Simulation summary

We ran DFT-r2SCAN on rocksalt CNb [Fm-3m] ([111] axis strained uniaxially by +1.5%) and found that its D(E) averaged from about 0.2 eV below to about 0.2 eV above EF is 0.356 states/eV per atom, its average electron speed at the Fermi level is 8.323 10⁵ m/s, its elastic strain energy is 3.345 meV/atom and its uniaxial normal stress (compression negative) is 6.644 GPa.
When CaCu2Zr [P4/mmm] (constrained to the CaZrIr2 lattice) is calculated with DFT-PBEsol, the D(E) averaged from about 0.2 eV below to about 0.2 eV above EF is 0.856 states/eV per atom, the unscreened plasma energy averaged over polarisation directions is 4.347 eV, the in-plane Drude plasma frequency is 5.032 eV, the orientationally averaged ρλ figure of merit is 10.08 10⁻¹⁶ Ω m² and the product of resistivity and electron mean free path in the ab plane is 7.658 10⁻¹⁶ Ω m².
When Ga3RuSr [I4mm] is calculated with OFR2, the D(E) averaged from about 0.2 eV below to about 0.2 eV above EF is 0.542 states/eV per atom.
We ran DFT-PBEsol on Sc6AlSn [P4/mmm] and found that its D(E) averaged from about 0.2 eV below to about 0.2 eV above EF is 1.665 states/eV per atom, its Hill shear modulus is 39.38 GPa, its Young's modulus (Voigt–Reuss–Hill average) is 99.18 GPa, its elastic stiffness constant C11 is 106.0 GPa, its elastic stiffness constant C12 is 50.24 GPa and its elastic stiffness constant C13 is 50.40 GPa.
When Li3ScBi2 [P-3m1] (on the lattice of Li3TbBi2) is calculated with DFT-r2SCAN, the D(E) averaged from about 0.2 eV below to about 0.2 eV above EF is 0.122 states/eV per atom.
When AgTi [P4/mmm] is calculated with DFT-HSE06, the D(E) averaged from about 0.2 eV below to about 0.2 eV above EF is 1.022 states/eV per atom and the average electron speed at the Fermi level is 4.583 10⁵ m/s.
We ran DFT-HSE06 on Al3Pd2Sc [P6/mmm] and found that its D(E) averaged from about 0.2 eV below to about 0.2 eV above EF is 0.366 states/eV per atom.
When FeSi2 [Fm-3m] (ε_biax = -0.5% in the (111) plane) is calculated with DFT (LDA), the D(E) averaged from about 0.2 eV below to about 0.2 eV above EF is 0.834 states/eV per atom, the average electron speed at the Fermi level is 4.210 10⁵ m/s, the elastic strain energy is 0.404 meV/atom and the mean in-plane stress (negative in compression) is -1.000 GPa.
We ran DFT-r2SCAN on CaIrCu [Imma] (on the lattice of CaIrPd) and found that its D(E) averaged from about 0.2 eV below to about 0.2 eV above EF is 0.707 states/eV per atom, its unscreened plasma energy averaged over polarisation directions is 3.965 eV and its orientationally averaged ρλ figure of merit is 14.02 10⁻¹⁶ Ω m².
When MoNV2 [C2/m] is calculated with DFT-PBEsol, the D(E) averaged from about 0.2 eV below to about 0.2 eV above EF is 0.748 states/eV per atom, the average electron speed at the Fermi level is 3.619 10⁵ m/s, the Hill shear modulus is 115.0 GPa, the Young's modulus (Voigt–Reuss–Hill average) is 300.8 GPa, the unscreened plasma energy averaged over polarisation directions is 5.305 eV and the orientationally averaged ρλ figure of merit is 7.576 10⁻¹⁶ Ω m².
When Mn3Si [Pm-3n] (constrained to the Mo3Si lattice) is calculated with DFT-HSE06, the D(E) averaged from about 0.2 eV below to about 0.2 eV above EF is 0.410 states/eV per atom, the spin polarization ratio near the Fermi energy is -58.09 % and the largest on-site spin moment is 3.928 μB. Measurements on unstrained Mn3Si (D0_3, Fm-3m) find an ordered moment of 1.72 μB (for Mn, 4.2 K, C site).
We ran DFT-PBEsol on Mo2Cu3Ni [P-6m2] and found that its D(E) averaged from about 0.2 eV below to about 0.2 eV above EF is 0.785 states/eV per atom, its Hill shear modulus is 46.21 GPa, its Young's modulus (Voigt–Reuss–Hill average) is 129.0 GPa, its elastic stiffness constant C11 is 283.9 GPa, its elastic stiffness constant C12 is 240.8 GPa and its elastic stiffness constant C13 is 117.7 GPa.
When Co2Si [P-62m] is calculated with DFT-PBEsol, the D(E) averaged from about 0.2 eV below to about 0.2 eV above EF is 0.897 states/eV per atom, the spin polarization ratio near the Fermi energy is -48.11 % and the largest on-site spin moment is 1.055 μB.
We ran DFT-r2SCAN on AuCoCu [P3m1] (ε_biax = +2% in the (11-20) plane) and found that its D(E) averaged from about 0.2 eV below to about 0.2 eV above EF is 0.660 states/eV per atom, its average electron speed at the Fermi level is 4.467 10⁵ m/s, its spin polarization ratio near the Fermi energy is -59.06 %, its largest on-site spin moment is 2.074 μB, its elastic strain energy is 7.842 meV/atom and its mean in-plane stress (negative in compression) is 4.587 GPa.
We ran rSCAN on ordered Ti0.75Zr0.25C [P-6m2] (constrained to the Hf3ZrC4 lattice) and found that its D(E) averaged from about 0.2 eV below to about 0.2 eV above EF is 0.219 states/eV per atom.
When hexagonal Si2Y is calculated with DFT-PBEsol, the D(E) averaged from about 0.2 eV below to about 0.2 eV above EF is 0.618 states/eV per atom and the average electron speed at the Fermi level is 6.536 10⁵ m/s.
We ran r²SCAN+rVV10 on CoPtRuW [Pmmm] and found that its D(E) averaged from about 0.2 eV below to about 0.2 eV above EF is 0.497 states/eV per atom, its average electron speed at the Fermi level is 4.423 10⁵ m/s, its spin polarization ratio near the Fermi energy is 12.80 % and its largest on-site spin moment is 1.427 μB.
When B20 MnSi [P2_13] is calculated with DFT (LDA), the D(E) averaged from about 0.2 eV below to about 0.2 eV above EF is 0.796 states/eV per atom, the spin polarization ratio near the Fermi energy is -25.50 % and the largest on-site spin moment is 1.157 μB. In experiments on it, the ordered moment is 0.4 μB (B20, for Mn, approximate, helical ordered state).
We ran DFT-HSE06 on B20 AlPt ([111] axis strained uniaxially by +3.6%) and found that its D(E) averaged from about 0.2 eV below to about 0.2 eV above EF is 0.159 states/eV per atom, its elastic strain energy is 12.16 meV/atom and its uniaxial normal stress (compression negative) is 7.375 GPa.
We ran rVV10 on NbS3Te3Zr2 [Cm] and found that its D(E) averaged from about 0.2 eV below to about 0.2 eV above EF is 0.537 states/eV per atom, its Hill shear modulus is 18.84 GPa, its Young's modulus (Voigt–Reuss–Hill average) is 47.65 GPa and its ν_VRH is 0.265.
When Al3PtSr [I4mm] is calculated with DFT-r2SCAN, the D(E) averaged from about 0.2 eV below to about 0.2 eV above EF is 0.414 states/eV per atom, the unscreened plasma energy averaged over polarisation directions is 5.367 eV, the in-plane Drude plasma frequency is 5.479 eV, the c-axis Drude plasma frequency is 5.138 eV, the orientationally averaged ρλ figure of merit is 13.40 10⁻¹⁶ Ω m² and the product of resistivity and electron mean free path in the ab plane is 12.44 10⁻¹⁶ Ω m².
We ran vdW-DF2 on Lu4N3 [I4/mmm] and found that its D(E) averaged from about 0.2 eV below to about 0.2 eV above EF is 0.325 states/eV per atom.
When Sc2Se [P63mc] (on the lattice of Sc2S) is calculated with DFT-r2SCAN, the D(E) averaged from about 0.2 eV below to about 0.2 eV above EF is 0.896 states/eV per atom.
We ran DFT-r2SCAN on CoFe2Ni3 [P2/m] and found that its D(E) averaged from about 0.2 eV below to about 0.2 eV above EF is 0.565 states/eV per atom, its spin polarization ratio near the Fermi energy is -51.24 % and its largest on-site spin moment is 3.015 μB.
We ran DFT (LDA) on Cr3V2 [I4/mmm] (ε_biax = -0.5% in the (110) plane) and found that its D(E) averaged from about 0.2 eV below to about 0.2 eV above EF is 0.616 states/eV per atom, its elastic strain energy is 0.691 meV/atom and its mean in-plane stress (negative in compression) is -1.852 GPa.
When TiTaNbIr [F-43m] (-1.5% biaxial strain in the (001) plane) is calculated with DFT-r2SCAN, the D(E) averaged from about 0.2 eV below to about 0.2 eV above EF is 0.720 states/eV per atom, the average electron speed at the Fermi level is 3.657 10⁵ m/s, the elastic strain energy is 8.396 meV/atom and the mean in-plane stress (negative in compression) is -5.736 GPa.
We ran LAK on rock-salt HfN [Fm-3m] (+2.4% uniaxial strain along [111], other dimensions held) and found that its D(E) averaged from about 0.2 eV below to about 0.2 eV above EF is 0.306 states/eV per atom and its average electron speed at the Fermi level is 10.66 10⁵ m/s.
When InNbSn [Cmcm] is calculated with vdW-DF-C09, the D(E) averaged from about 0.2 eV below to about 0.2 eV above EF is 0.386 states/eV per atom.
When Hg4PbS3Se2 [C2/m] (constrained to the PbCd4S3Se2 lattice) is calculated with DFT-r2SCAN, the D(E) averaged from about 0.2 eV below to about 0.2 eV above EF is 0.105 states/eV per atom.
When Ag3Al2Au3 [P-62m] is calculated with LAK, the D(E) averaged from about 0.2 eV below to about 0.2 eV above EF is 0.213 states/eV per atom.
When ζ′-Au5Sn (under an applied pressure of 15 GPa) is calculated with DFT-r2SCAN, the D(E) averaged from about 0.2 eV below to about 0.2 eV above EF is 0.240 states/eV per atom.
When As2BaRuTi [I-4m2] is calculated with DFT-HSE06, the D(E) averaged from about 0.2 eV below to about 0.2 eV above EF is 0.409 states/eV per atom.